Sc₂Ge₂Te₅ in No. 164, neutral V_Te defect (next to 3 Sc), pure-element reservoirs, 36-atom supercell by LDA (remark: doubtful: it includes the strain energy of another functional's geometry) => formation energy 3.56 eV
Ta₂V₃Mn in No. 166, neutral Mn_Ta defect, pure-element reservoirs, 24-atom supercell by PBEsol => formation energy 1.64 eV
Bi2InSbS6 in Cm, sheet, 2 layers by PET-OMat-S+D3(BJ) (machine-learned potential) => cleavage energy 0.40 J/m²
TaSi₃C₄ in No. 156 by PBE => density of states within about 0.4 eV of the Fermi level 0.278 states/eV per atom
(111)-oriented bcc In surface, film thickness 20.4 Å by PBEsol (remark: doubtful: the k-mesh, or the interpolation on it, may be too coarse) => mean distance to the nearest neighbour 3.114 Å, distance between the film's outermost nuclei 18.23 Å, shortest distance between two atoms 3.002 Å
ordered Ta₀.₈Nb₀.₂C, slab model of the (100) surface, thickness ≈ 9 Å, indexed as {211} in the underlying cubic cell, W substituted for the outermost Ta by optB86b-vdW => work function 4.98 eV
Ni₃In₂S₂ in No. 166, neutral V_In defect (8-fold site), supercell of 28 atoms by r2SCAN => density of states within about 0.4 eV of the Fermi level 0.451 states/eV per atom
(010)-oriented VPtNi surface in No. 44, film thickness 9.1 Å by PBE => mean distance to the nearest neighbour 2.527 Å, distance between the film's outermost nuclei 7.356 Å, shortest distance between two atoms 2.473 Å